DFT results

Crystal  System  Method  Remark  Core-level Sn 3d5/2 binding-energy shift (relative to Sn bonded to 4 N in gaseous Sn(NMe2)4, after adding the adsorbate-free surface's work function) [eV]  Initial-state part of the Sn 3d5/2 shift (relative to Sn bonded to 4 N in gaseous Sn(NMe2)4, after adding the adsorbate-free surface's work function) [eV]  Final-state (screening) part of the Sn 3d5/2 shift (relative to Sn bonded to 4 N in gaseous Sn(NMe2)4, after adding the adsorbate-free surface's work function) [eV]
bare Al(111)  Sn atom (bonded to 2 N, and to Al of the surface) of intact adsorbed Sn(NMe2)4, coverage 0.91 per nm²  r²SCAN ΔSCF on r²SCAN+rVV10 geometries  not checked against measurements; partly dissociated, with a bond stretched by over 18%; at best metastable, as a reacted form is lower  -2.06  0.42  -2.48